Computed values

Calculations on As on Si's site next to vanadium (V, which isn't a vacancy) on Si's site in 4H-SiC (space group P63mc) (4H polytype, charge 0, spin 1, on the hexagonal site of Si and the quasi-cubic site of Si, about Cs symmetry, nucleus: Si with 4 C at 1.85 to 1.91 Å, 3.01 Å from the atom with the most spin) with HSE06 hybrid DFT yield a spin-up minus spin-down electron count in the atom's Voronoi cell of 0.008 electrons, a s-projected spin magnetization within the atom's PAW sphere of 0.004 electrons and a l = 1 component of the spin population in the atom's PAW sphere of 0.004 electrons. With ωB97M-V/C-PCM//B3LYP-D4, we obtain for the aqueous cleavage of the Si-C bond of Si(OH)3-CH2SiH3 (a cluster model of SiC or SiCO) by HF (3 further explicit waters, etchant at 1 mol/L, an alternative to the lowest path found, associative path) (remark: this method missed its lab check) a ΔG‡ at 25 °C (maximum rise in G from the reactants or any prior minimum) of 162.4 kJ mol⁻¹. With r2SCAN+rVV10//rev-vdW-DF2, we obtain for the elementary step MoOBr₃* + * → MoBr₃* + O* on Mo₅Si₃(110) with Si termination (remark: the same calculation in rev-vdW-DF2 missed its lab check) a forward barrier E_a,fwd, referenced to the adsorbed reactant of 0.25 eV. Calculations on interstitial oxygen in low-density amorphous InGaZnO₄ (4.75 g/cm³) (mean over sites) with r2SCAN meta-GGA (remark: a learned potential made the glass; not checked against measurements; a lower hop is often missed) yield a lowest single-hop barrier (charge -2, the spare oxide ion moves on) of 0.71 eV.